Crystal	Space group	Functional	Refractive index extrapolated to infinite wavelength	High-frequency dielectric constant	Refractive index at 589 nm	Long-wavelength Δn	Birefringence at a wavelength of 589 nm	Abbe number
Al6 Ba2 O11	Pnnm	r²SCAN shifted to the HSE06 gap	1.70	2.90	1.72	0.018	0.019	63